First-principles data

* gas-phase dissociation Co(CO)(NO)(NCMe)⁺ → Co(CO)(NO)⁺ + MeCN, NCMe: acetonitrile: ωB97M-V//ωB97X-D3(BJ) (remark: not checked against measurements; spin-contaminated) fragmentation energy at 0 K 2.05 eV
* ZrI4⁺ → ZrI3⁺ + I (gas phase): ωB97M-V//ωB97X-D3(BJ) (remark: not checked against measurements; includes a large, rough spin-orbit shift) fragmentation energy at 0 K 1.46 eV
* the gas-phase dissociation Rh(EtCp)(CO)⁻ → Rh(CO)⁻ + EtCp: ωB97M-V//ωB97X-D3(BJ) (remark: not checked against measurements) fragmentation energy at 0 K 3.41 eV
* gas-phase dissociation Ta(NtBu)Cl⁺ → TaCl + NtBu⁺ (rearranged): ωB97M-V//ωB97X-D3(BJ) (remark: not checked against measurements; includes a large, rough spin-orbit shift; a ground state's spin is unsure) fragmentation energy at 0 K 4.79 eV